Relaxed structures from a DFT study of interstitial P in InP (F-43m)

They can include metastable forms and reference structures, such as a clean host or a free molecule. Learned potentials proposed many of the starting structures, and made any amorphous part.

A periodic cell (In108P109, charge -1), relaxed in HSE06:
217
Lattice="0 0 17.7201 0 17.7203 0 -17.7203 0 0" pbc="T T T"
In -5.903 0.001 0.019
In -8.861 2.95 0.002
In -2.96 2.979 0.003
In -11.813 5.908 0.002
In -5.915 5.913 0.006
In -14.767 8.871 -0.001
In -8.868 8.865 0.003
In -11.831 11.826 0.004
In -5.886 11.817 0.012
In -0.022 11.861 0.014
In -14.861 14.796 0.02
In -8.849 14.765 0.002
P -0.889 15.714 0.553
P -4.373 13.325 1.397
P -16.259 1.485 1.464
P -10.337 1.47 1.477
P -4.414 1.485 1.49
P -13.287 4.428 1.472
P -7.387 4.429 1.481
P -1.477 4.448 1.477
P -16.241 7.389 1.477
P -10.337 7.382 1.476
P -4.433 7.389 1.476
P -13.289 10.336 1.485
P -7.384 10.336 1.468
P -1.477 10.342 1.476
P -10.337 13.294 1.477
P -13.304 16.238 1.468
P -7.37 16.238 1.485
P -16.299 13.325 1.558
P -2.058 15.713 2.393
In -14.772 0 2.935
In -14.758 5.913 2.947
In -14.787 11.817 2.943
In -8.843 11.826 2.949
In -2.932 11.86 2.94
In -5.813 14.795 2.934
In -17.713 2.979 2.95
In -11.812 2.95 2.951
In -5.908 2.951 2.956
In -8.861 5.908 2.952
In -2.959 5.916 2.957
In -11.806 8.866 2.95
In -5.906 8.871 2.954
In 0 8.87 2.956
In -11.825 14.766 2.951
In -8.852 17.715 2.956
In -3.007 0.123 3.142
In -17.694 14.692 3.283
P -13.295 1.478 4.423
P -7.386 1.476 4.441
P -16.231 4.443 4.431
P -10.337 4.43 4.425
P -4.435 4.436 4.434
P -13.274 7.379 4.425
P -7.386 7.386 4.424
P -1.477 7.388 4.432
P -16.227 10.314 4.448
P -10.324 10.341 4.421
P -4.425 10.355 4.412
P -13.287 13.278 4.432
P -7.346 13.309 4.398
P -10.338 16.24 4.426
P -1.445 1.571 4.507
P -16.163 16.278 4.519
P -1.476 13.118 4.617
P -4.504 16.275 4.551
In 0.002 0.011 5.929
In -14.766 2.953 5.908
In -8.865 2.955 5.902
In -17.718 5.912 5.906
In -11.807 5.904 5.904
In -5.918 5.909 5.903
In -14.75 8.843 5.905
In -8.861 8.861 5.901
In -2.964 8.868 5.898
In -11.807 11.806 5.899
In -5.905 11.819 5.898
In -2.962 14.75 5.913
In -8.845 14.757 5.885
In -11.816 17.718 5.9
In -5.971 -0.001 5.988
In -2.963 2.998 5.952
In -17.7 11.687 6.022
In -14.721 14.75 5.951
P -16.234 1.488 7.403
P -10.341 1.478 7.378
P -4.44 1.489 7.402
P -13.284 4.43 7.38
P -7.391 4.43 7.381
P -1.467 4.452 7.407
P -16.231 7.374 7.385
P -10.335 7.383 7.381
P -4.44 7.384 7.374
P -13.279 10.327 7.379
P -7.385 10.337 7.373
P -16.228 13.269 7.404
P -10.327 13.284 7.368
P -4.443 13.279 7.406
P -13.264 16.246 7.411
P -7.43 16.226 7.429
P -1.477 16.239 7.386
P -1.495 10.258 7.462
In -14.76 0.001 8.87
In -8.883 0.003 8.873
In -2.955 -0.002 8.858
In -17.715 2.96 8.874
In -11.811 2.955 8.856
In -5.916 2.961 8.868
In -14.757 5.904 8.859
In -8.863 5.906 8.858
In -2.965 5.911 8.854
In -17.706 8.813 8.896
In -11.81 8.856 8.861
In -5.917 8.858 8.85
In -14.747 11.799 8.868
In -8.864 11.807 8.851
In -2.964 11.802 8.875
In -17.717 14.76 8.858
In -11.792 14.755 8.859
In -5.919 14.755 8.874
P -13.278 1.481 10.338
P -7.395 1.481 10.335
P -1.477 1.477 10.337
P -16.234 4.44 10.34
P -10.337 4.43 10.337
P -4.44 4.439 10.333
P -1.477 7.345 10.337
P -13.285 7.382 10.339
P -7.389 7.382 10.334
P -16.228 10.32 10.335
P -10.337 10.333 10.337
P -4.446 10.32 10.339
P -13.27 13.279 10.332
P -7.404 13.279 10.341
P -1.477 13.284 10.337
P -16.24 16.24 10.337
P -10.336 16.237 10.336
P -4.434 16.24 10.336
In -17.718 -0.001 11.815
In -11.789 0.004 11.799
In -5.913 0.001 11.803
In -14.757 2.961 11.805
In -8.862 2.955 11.817
In -2.959 2.96 11.799
In -17.708 5.912 11.819
In -11.811 5.906 11.815
In -5.916 5.904 11.814
In -2.967 8.813 11.778
In -14.757 8.858 11.824
In -8.864 8.856 11.813
In -17.71 11.802 11.799
In -11.809 11.807 11.823
In -5.927 11.8 11.806
In -14.755 14.755 11.799
In -8.881 14.755 11.814
In -2.957 14.76 11.816
P -1.459 10.259 13.213
P -13.242 16.226 13.243
P -16.233 1.49 13.271
P -10.332 1.478 13.295
P -4.439 1.488 13.27
P -13.283 4.43 13.292
P -7.389 4.43 13.293
P -1.487 4.454 13.265
P -16.234 7.384 13.3
P -10.339 7.382 13.293
P -4.443 7.374 13.289
P -13.288 10.337 13.3
P -7.395 10.327 13.294
P -16.231 13.279 13.268
P -10.346 13.284 13.306
P -4.445 13.269 13.27
P -7.41 16.247 13.262
P -1.476 16.239 13.288
In -14.7 0 14.684
In -2.955 0.012 14.745
In -17.71 3 14.719
In -2.972 11.689 14.653
In -5.953 14.75 14.722
In -11.808 2.955 14.771
In -5.908 2.953 14.766
In -14.755 5.909 14.77
In -8.866 5.904 14.769
In -2.955 5.912 14.767
In -5.923 8.843 14.768
In -17.71 8.868 14.776
In -11.812 8.861 14.773
In -14.769 11.819 14.776
In -8.866 11.806 14.775
In -17.711 14.751 14.761
In -11.829 14.757 14.788
In -8.858 17.718 14.773
P -1.478 13.122 16.059
P -16.167 16.277 16.12
P -13.287 1.476 16.232
P -7.379 1.478 16.25
P -1.508 1.574 16.165
P -16.238 4.437 16.239
P -10.336 4.43 16.248
P -4.442 4.442 16.242
P -13.287 7.386 16.249
P -7.4 7.378 16.248
P -1.476 7.388 16.241
P -4.447 10.314 16.226
P -7.386 13.277 16.242
P -10.335 16.24 16.248
P -4.511 16.279 16.154
P -10.349 10.341 16.253
P -16.249 10.355 16.262
P -13.328 13.309 16.275
In -2.979 14.697 17.393
In -17.665 0.126 17.528
In -14.766 2.951 17.717
In -17.715 5.916 17.716
In -2.954 8.87 17.717
In -11.821 17.716 17.718

A periodic cell (In108P109, net moment 1 μB), relaxed in HSE06:
217
Lattice="0 0 17.7201 0 17.7203 0 -17.7203 0 0" pbc="T T T"
In -0.009 11.826 0.008
In -8.861 14.765 -0.001
In -5.91 17.718 0.011
P -0.519 15.833 0.516
P -10.335 1.477 1.475
P -4.441 1.515 1.461
P -16.164 1.59 1.482
P -7.391 4.438 1.473
P -13.254 4.464 1.482
P -1.474 4.459 1.473
P -16.239 7.392 1.476
P -10.338 7.377 1.481
P -4.436 7.387 1.477
P -13.272 10.323 1.471
P -7.433 10.29 1.493
P -1.479 10.333 1.479
P -4.552 13.161 1.51
P -16.22 13.268 1.492
P -10.341 13.292 1.476
P -13.29 16.249 1.464
P -7.384 16.24 1.482
P -2.025 15.781 2.022
In -17.717 2.997 2.948
In -14.747 11.786 2.95
In -11.821 14.768 2.95
In -14.776 17.714 2.926
In -8.862 0.001 2.955
In -11.815 2.947 2.954
In -5.921 2.972 2.955
In -14.761 5.917 2.951
In -8.867 5.902 2.956
In -2.959 5.92 2.959
In -5.922 8.844 2.962
In -11.807 8.855 2.955
In 0.001 8.862 2.958
In -8.874 11.811 2.958
In -2.971 11.774 2.971
In -5.922 14.761 2.971
In -3.062 0.108 3.063
In -17.692 14.58 3.123
P -13.302 1.468 4.422
P -7.384 1.478 4.431
P -1.461 1.515 4.441
P -16.236 4.447 4.437
P -10.34 4.424 4.431
P -4.432 4.436 4.432
P -13.284 7.383 4.432
P -7.395 7.372 4.439
P -1.477 7.387 4.436
P -16.235 10.325 4.44
P -10.344 10.335 4.437
P -13.292 13.287 4.428
P -7.399 13.281 4.442
P -16.261 16.244 4.421
P -10.341 16.243 4.428
P -4.45 10.31 4.45
P -1.509 13.163 4.55
P -4.491 16.245 4.49
In -11.818 0 5.902
In -5.948 -0.002 5.948
In -14.767 2.951 5.903
In -8.862 2.953 5.904
In -2.955 2.972 5.92
In -17.719 5.916 5.913
In -11.811 5.905 5.904
In -5.914 5.902 5.914
In -2.962 8.844 5.922
In -14.759 8.853 5.909
In -8.865 8.859 5.91
In -11.818 11.814 5.91
In -5.916 11.807 5.916
In -14.771 14.765 5.903
In -8.873 14.763 5.911
In -2.971 14.761 5.921
In -0.011 17.718 5.91
In -17.711 11.732 5.983
P -16.246 1.475 7.379
P -10.336 1.474 7.377
P -4.431 1.478 7.384
P -13.288 4.43 7.376
P -7.386 4.423 7.386
P -1.473 4.438 7.39
P -16.24 7.387 7.387
P -10.338 7.381 7.385
P -4.439 7.372 7.395
P -13.29 10.335 7.384
P -7.391 10.332 7.391
P -1.493 10.291 7.433
P -16.242 13.284 7.388
P -10.344 13.285 7.387
P -4.442 13.281 7.398
P -13.294 16.242 7.378
P -7.405 16.23 7.404
P -1.482 16.24 7.384
In -11.806 2.959 8.848
In -14.765 0.001 8.857
In -8.859 0.005 8.859
In -2.956 0.001 8.861
In -17.718 2.954 8.859
In -5.904 2.952 8.861
In -14.758 5.912 8.851
In -8.858 5.907 8.858
In -2.956 5.901 8.867
In -17.712 8.843 8.886
In -11.811 8.862 8.859
In -5.911 8.859 8.865
In -14.761 11.813 8.863
In -8.864 11.813 8.864
In -2.958 11.811 8.874
In -11.818 14.765 8.858
In -5.911 14.763 8.872
In 0 14.765 8.861
P -13.278 1.481 10.319
P -7.377 1.474 10.336
P -1.475 1.477 10.335
P -16.239 4.442 10.32
P -10.332 4.43 10.332
P -4.431 4.423 10.34
P -13.288 7.388 10.333
P -7.385 7.381 10.338
P -1.482 7.377 10.338
P -16.24 10.342 10.34
P -10.339 10.337 10.338
P -4.437 10.335 10.343
P -13.29 13.289 10.337
P -7.387 13.285 10.343
P -1.476 13.292 10.341
P -16.241 16.245 10.334
P -10.316 16.233 10.315
P -4.428 16.242 10.341
In -17.709 0.009 11.811
In -11.766 0.012 11.766
In -5.901 0 11.818
In -2.954 2.947 11.815
In -14.749 2.975 11.783
In -8.848 2.959 11.806
In -17.709 5.923 11.797
In -11.805 5.915 11.804
In -5.905 5.905 11.81
In -14.76 8.869 11.811
In -8.859 8.862 11.811
In -2.955 8.855 11.807
In -17.714 11.821 11.819
In -11.813 11.816 11.813
In -5.91 11.814 11.818
In -14.769 14.764 11.812
In -8.858 14.765 11.818
In -2.95 14.768 11.821
P -13.212 16.232 13.212
P -16.219 1.505 13.256
P -10.319 1.481 13.278
P -4.421 1.467 13.303
P -13.278 4.439 13.277
P -7.376 4.43 13.288
P -1.482 4.464 13.254
P -16.238 7.394 13.283
P -10.334 7.388 13.287
P -4.432 7.383 13.283
P -13.291 10.346 13.291
P -7.385 10.335 13.29
P -1.471 10.323 13.272
P -16.253 13.304 13.303
P -10.337 13.289 13.29
P -4.428 13.286 13.292
P -7.379 16.242 13.293
P -1.465 16.249 13.29
In -14.633 0.045 14.633
In -17.694 3.021 14.7
In -11.783 2.975 14.749
In -14.75 5.925 14.749
In -2.949 11.785 14.747
In -8.857 0.001 14.765
In -5.903 2.951 14.767
In -8.851 5.912 14.757
In -2.951 5.917 14.761
In -17.714 8.867 14.765
In -11.811 8.869 14.759
In -5.91 8.853 14.758
In -14.768 11.825 14.768
In -8.863 11.813 14.76
In -17.703 14.813 14.802
In -11.813 14.764 14.768
In -5.903 14.765 14.77
In -2.925 17.714 14.777
P -16.082 16.327 16.081
P -13.256 1.505 16.219
P -7.379 1.475 16.246
P -1.479 1.587 16.167
P -10.321 4.442 16.238
P -4.436 4.446 16.236
P -16.227 4.456 16.226
P -13.283 7.394 16.237
P -7.388 7.387 16.239
P -1.476 7.392 16.239
P -16.247 10.348 16.247
P -10.34 10.342 16.24
P -4.44 10.325 16.234
P -7.388 13.284 16.242
P -1.493 13.269 16.221
P -10.334 16.245 16.241
P -13.303 13.304 16.251
P -4.422 16.244 16.26
In -17.469 0.307 17.475
In -11.811 0.009 17.708
In -14.7 3.022 17.693
In -8.859 2.954 17.718
In -2.947 2.994 17.716
In -17.709 5.923 17.709
In -11.798 5.923 17.709
In -5.913 5.915 17.718
In -8.886 8.842 17.712
In -14.765 8.867 17.713
In -2.959 8.862 17.718
In -5.984 11.731 17.711
In -11.819 11.821 17.713
In -3.127 14.577 17.692
In -14.801 14.812 17.702

A periodic cell (In108P109, charge +1), relaxed in HSE06:
217
Lattice="0 0 17.7201 0 17.7203 0 -17.7203 0 0" pbc="T T T"
In -11.817 -0.002 0.008
In -8.862 2.951 0.002
In -3.05 3.1 0.014
In -5.949 5.942 0.01
In -17.717 5.953 0.003
In -14.745 8.859 0.001
In -8.837 8.876 0.002
In -2.97 8.86 0
In -17.711 11.759 0.01
In -11.761 11.771 0.015
In -14.66 14.59 0.015
In -8.86 14.771 0.001
In -17.668 1.05 0.052
P -17.131 16.458 0.589
P -4.402 1.482 1.448
P -1.423 15.965 1.417
P -13.309 16.225 1.449
P -10.341 1.477 1.478
P -7.378 4.418 1.479
P -13.184 4.548 1.517
P -1.493 4.497 1.487
P -16.232 7.402 1.488
P -10.286 7.412 1.495
P -4.454 7.401 1.482
P -13.26 10.315 1.485
P -7.387 10.35 1.489
P -1.485 10.314 1.487
P -16.224 13.204 1.497
P -10.335 13.3 1.482
P -4.448 13.255 1.486
P -7.377 16.248 1.474
P -16.043 1.934 1.677
In -2.852 0.006 2.855
In -5.894 14.776 2.946
In -14.843 17.692 2.877
In -8.861 -0.001 2.95
In -11.812 2.945 2.97
In -5.895 2.943 2.955
In -8.851 5.891 2.966
In -14.744 5.956 2.977
In -2.981 5.952 2.976
In -11.781 8.862 2.975
In -5.926 8.866 2.968
In 0.001 8.859 2.976
In -14.74 11.759 2.981
In -8.854 11.835 2.964
In -2.966 11.779 2.963
In -11.821 14.775 2.956
In -0.025 3.174 3.102
In -17.705 14.59 3.06
P -13.328 1.452 4.392
P -7.373 1.468 4.423
P -1.441 1.489 4.399
P -10.33 4.417 4.441
P -4.429 4.429 4.429
P -7.387 7.377 4.44
P -4.449 10.331 4.446
P -10.321 10.356 4.443
P -13.29 13.288 4.43
P -7.372 13.313 4.433
P -16.272 16.225 4.411
P -10.343 16.251 4.427
P -4.352 16.257 4.362
P -16.204 4.548 4.536
P -13.26 7.404 4.46
P -1.483 7.398 4.455
P -16.235 10.315 4.46
P -1.511 13.2 4.507
In -17.712 -0.002 5.904
In -11.831 0.014 5.889
In -14.751 2.945 5.908
In -8.852 2.941 5.911
In -2.952 2.944 5.893
In -11.8 5.898 5.921
In -5.91 5.901 5.912
In -14.746 8.862 5.939
In -8.858 8.862 5.914
In -2.966 8.867 5.924
In -11.805 11.828 5.916
In -5.913 11.825 5.913
In -14.764 14.775 5.899
In -8.859 14.782 5.906
In -2.952 14.769 5.913
In -5.867 17.713 5.869
In -0.008 5.973 5.982
In -17.705 11.771 5.959
P -16.242 1.477 7.379
P -10.342 1.469 7.378
P -4.422 1.471 7.374
P -13.279 4.417 7.39
P -7.384 4.423 7.385
P -1.479 4.421 7.381
P -16.225 7.412 7.435
P -10.331 7.384 7.389
P -4.438 7.378 7.387
P -7.385 10.344 7.385
P -1.488 10.326 7.412
P -13.277 10.356 7.399
P -16.238 13.3 7.386
P -10.332 13.309 7.388
P -4.438 13.306 7.385
P -1.473 16.249 7.379
P -13.293 16.251 7.378
P -7.368 16.26 7.364
In -14.77 -0.001 8.859
In -2.951 -0.001 8.859
In -11.809 2.941 8.868
In -5.91 2.943 8.852
In 0.002 2.951 8.858
In -14.755 5.891 8.869
In -8.859 5.902 8.861
In -2.964 5.893 8.853
In -11.807 8.862 8.863
In -5.913 8.861 8.857
In 0.002 8.876 8.883
In -14.756 11.835 8.867
In -8.863 11.821 8.858
In -2.962 11.827 8.861
In -11.814 14.782 8.861
In -5.916 14.778 8.857
In 0.001 14.771 8.86
In -8.863 17.718 8.857
P -13.297 1.468 10.347
P -7.384 1.472 10.336
P -1.476 1.475 10.339
P -16.241 4.418 10.342
P -10.335 4.423 10.336
P -4.44 4.421 10.331
P -13.281 7.377 10.333
P -7.387 7.384 10.333
P -1.49 7.387 10.313
P -10.335 10.344 10.335
P -4.44 10.346 10.327
P -16.231 10.35 10.333
P -13.287 13.314 10.349
P -7.39 13.302 10.33
P -1.478 13.297 10.336
P -16.247 16.248 10.343
P -4.434 16.251 10.335
P -10.356 16.26 10.353
In -5.904 0.007 11.817
In -0.005 0 11.815
In -14.765 2.943 11.825
In -8.869 2.943 11.81
In -2.959 2.953 11.803
In -17.711 5.942 11.772
In -11.808 5.902 11.81
In -5.917 5.9 11.803
In -14.753 8.866 11.794
In -8.863 8.861 11.807
In -2.968 8.855 11.787
In -11.807 11.825 11.807
In -5.92 11.817 11.8
In -0.006 11.801 11.795
In -14.774 14.776 11.826
In -8.863 14.778 11.805
In -2.97 14.763 11.804
In -11.851 17.713 11.853
P -1.506 4.504 13.23
P -16.272 1.482 13.318
P -10.346 1.471 13.298
P -4.417 1.477 13.304
P -13.291 4.429 13.291
P -7.39 4.421 13.28
P -16.239 7.401 13.266
P -10.333 7.378 13.282
P -4.451 7.396 13.269
P -13.274 10.331 13.271
P -7.393 10.346 13.28
P -1.481 10.315 13.261
P -16.235 13.255 13.272
P -10.335 13.306 13.282
P -4.438 13.283 13.282
P -1.476 16.228 13.291
P -7.385 16.251 13.286
P -13.359 16.258 13.368
In -17.706 3.1 14.67
In -14.745 5.952 14.739
In -2.993 11.748 14.727
In -0.084 14.635 14.709
In -8.861 -0.001 14.769
In -11.827 2.944 14.768
In -5.918 2.953 14.761
In -8.867 5.894 14.756
In -2.969 5.948 14.752
In -11.796 8.867 14.754
In -5.933 8.855 14.752
In 0 8.86 14.75
In -14.758 11.779 14.754
In -8.86 11.827 14.758
In -11.807 14.769 14.768
In -5.917 14.763 14.75
In -2.957 17.682 14.763
In -14.865 0.006 14.868
P -1.605 1.722 16.115
P -7.381 1.475 16.244
P -10.339 4.421 16.241
P -16.233 4.497 16.226
P -4.49 4.504 16.214
P -13.265 7.398 16.237
P -7.408 7.387 16.231
P -1.484 7.4 16.237
P -16.233 10.314 16.235
P -10.308 10.326 16.232
P -4.459 10.315 16.239
P -13.213 13.2 16.21
P -1.502 13.175 16.218
P -7.384 13.297 16.242
P -10.341 16.249 16.247
P -4.43 16.228 16.244
P -13.321 1.49 16.279
P -16.303 15.966 16.297
In -3.011 14.635 17.636
In -5.905 0 17.715
In -14.618 3.175 17.695
In -11.739 5.973 17.712
In -5.925 11.801 17.714

A periodic cell (In108P109, charge +3), relaxed in HSE06:
217
Lattice="0 0 17.7201 0 17.7203 0 -17.7203 0 0" pbc="T T T"
In -11.813 0 0
In -6.118 0 0
In -14.724 2.97 -0.002
In -8.902 2.97 0.002
In -2.953 3.165 0
In -17.704 5.95 -0.001
In -11.814 5.918 0
In -5.924 5.949 0.002
In -14.756 8.86 0
In -8.872 8.86 0
In -2.954 8.859 0
In -17.705 11.769 0.001
In -11.813 11.803 0
In -5.924 11.77 -0.002
In -14.723 14.752 0.001
In -8.903 14.751 -0.001
P -2.949 17.717 0.004
P -4.318 1.365 1.369
P -1.593 16.36 1.361
P -16.191 1.511 1.512
P -10.347 1.48 1.479
P -13.28 4.443 1.484
P -7.382 4.428 1.454
P -1.442 4.482 1.511
P -16.23 7.393 1.484
P -10.336 7.383 1.478
P -4.433 7.394 1.479
P -13.29 10.337 1.477
P -7.397 10.327 1.484
P -1.474 10.325 1.48
P -4.465 13.238 1.512
P -16.244 13.29 1.451
P -10.346 13.277 1.484
P -13.278 16.241 1.48
P -7.435 16.209 1.511
In -14.723 -0.001 2.968
In -8.903 0.001 2.97
In -17.707 2.968 2.967
In -11.815 2.961 2.961
In -5.975 3.021 3.023
In -14.76 5.913 2.961
In -8.866 5.913 2.962
In -2.955 5.949 2.97
In -17.712 8.857 2.961
In -11.813 8.86 2.96
In -5.914 8.862 2.961
In -14.76 11.807 2.962
In -8.866 11.807 2.961
In -2.952 11.769 2.968
In -17.641 14.688 3.033
In -11.811 14.759 2.961
In -5.922 14.753 2.967
In -2.957 0.003 3.17
P -13.28 1.483 4.443
P -7.382 1.454 4.429
P -16.238 4.436 4.436
P -10.335 4.431 4.431
P -4.407 4.429 4.429
P -13.289 7.385 4.434
P -7.384 7.381 4.43
P -1.47 7.393 4.443
P -16.243 10.339 4.431
P -10.339 10.335 4.434
P -4.437 10.327 4.443
P -13.292 13.29 4.431
P -7.39 13.284 4.436
P -1.502 13.29 4.43
P -10.346 16.237 4.443
P -16.244 16.269 4.43
P -1.442 1.511 4.483
P -4.465 16.209 4.483
In -11.813 0 5.918
In -5.924 0.002 5.95
In -14.761 2.96 5.913
In -8.866 2.962 5.913
In -2.955 2.97 5.95
In -17.713 5.913 5.913
In -11.813 5.911 5.911
In -5.916 5.913 5.913
In -14.762 8.861 5.911
In -8.865 8.859 5.911
In -2.953 8.86 5.918
In -17.711 11.807 5.914
In -11.814 11.809 5.911
In -5.914 11.807 5.913
In -14.76 14.758 5.914
In -8.866 14.76 5.913
In -17.705 -0.001 5.951
In -2.952 14.752 5.951
P -16.23 1.483 7.393
P -10.337 1.478 7.383
P -4.433 1.479 7.394
P -13.289 4.434 7.385
P -7.384 4.431 7.381
P -1.47 4.443 7.394
P -16.24 7.385 7.385
P -10.338 7.384 7.384
P -4.432 7.383 7.383
P -13.289 10.336 7.384
P -7.387 10.335 7.385
P -1.476 10.337 7.383
P -16.243 13.29 7.381
P -10.339 13.287 7.385
P -4.437 13.277 7.393
P -13.29 16.243 7.383
P -7.397 16.237 7.394
P -1.474 16.241 7.395
In -14.756 0 8.86
In -8.872 0 8.86
In -2.954 0 8.861
In -17.713 2.961 8.858
In -11.814 2.96 8.86
In -5.914 2.961 8.862
In -14.763 5.911 8.861
In -8.865 5.911 8.859
In -2.953 5.918 8.86
In -17.714 8.86 8.86
In -11.813 8.86 8.86
In -5.913 8.86 8.86
In -14.762 11.809 8.859
In -8.865 11.809 8.861
In -2.953 11.803 8.86
In -17.712 14.759 8.863
In -11.813 14.761 8.86
In -5.914 14.759 8.858
P -13.291 1.478 10.337
P -7.397 1.484 10.327
P -1.474 1.48 10.327
P -16.243 4.431 10.339
P -10.339 4.434 10.335
P -4.437 4.443 10.327
P -13.29 7.384 10.336
P -7.387 7.386 10.335
P -1.476 7.383 10.337
P -16.24 10.335 10.335
P -10.338 10.336 10.336
P -4.432 10.338 10.337
P -13.288 13.287 10.335
P -7.384 13.29 10.339
P -1.47 13.277 10.327
P -16.23 16.237 10.327
P -10.336 16.243 10.337
P -4.433 16.241 10.327
In -17.704 0.001 11.771
In -11.813 0 11.802
In -5.923 -0.002 11.771
In -14.761 2.962 11.807
In -8.867 2.961 11.807
In -2.952 2.97 11.771
In -17.712 5.913 11.808
In -11.814 5.911 11.809
In -5.914 5.913 11.807
In -14.763 8.859 11.809
In -8.865 8.861 11.809
In -2.953 8.86 11.802
In -17.713 11.807 11.807
In -11.813 11.809 11.809
In -5.916 11.808 11.808
In -14.76 14.76 11.807
In -8.866 14.758 11.808
In -2.955 14.751 11.771
P -4.464 1.511 13.239
P -1.442 16.209 13.238
P -16.245 1.454 13.291
P -10.347 1.484 13.277
P -13.292 4.431 13.29
P -7.39 4.437 13.284
P -1.5 4.428 13.292
P -16.243 7.381 13.29
P -10.339 7.386 13.286
P -4.437 7.393 13.277
P -13.289 10.335 13.287
P -7.384 10.339 13.29
P -1.47 10.327 13.277
P -16.237 13.284 13.284
P -10.335 13.29 13.289
P -4.407 13.291 13.291
P -13.28 16.237 13.277
P -7.382 16.266 13.292
In -2.953 0 14.555
In -14.724 0.002 14.75
In -17.65 3.022 14.698
In -2.955 11.77 14.75
In -5.975 14.697 14.699
In -8.902 -0.002 14.75
In -11.811 2.961 14.759
In -5.921 2.968 14.752
In -14.761 5.913 14.758
In -8.867 5.913 14.76
In -2.952 5.949 14.75
In -17.713 8.862 14.759
In -11.814 8.86 14.76
In -5.914 8.858 14.759
In -14.761 11.807 14.76
In -8.866 11.808 14.758
In -17.707 14.753 14.752
In -11.815 14.759 14.759
P -13.28 1.479 16.241
P -7.435 1.511 16.209
P -10.347 4.443 16.237
P -4.464 4.482 16.209
P -13.291 7.383 16.242
P -7.397 7.393 16.237
P -1.474 7.394 16.241
P -16.23 10.327 16.237
P -10.337 10.337 16.242
P -4.433 10.326 16.241
P -1.442 13.238 16.209
P -13.28 13.277 16.237
P -16.191 16.209 16.209
P -10.347 16.241 16.241
P -16.245 4.429 16.266
P -7.382 13.292 16.266
P -1.584 1.365 16.355
P -4.318 16.351 16.355
In -17.504 0.003 17.717
In -2.956 14.551 17.717
